[r²SCAN] MoO2-type TcO2, at 600 K: median free path (heat carriers) = 33 nm, median speed (heat carriers) = 3.9 km/s, median lifetime (heat carriers) = 6.7 ps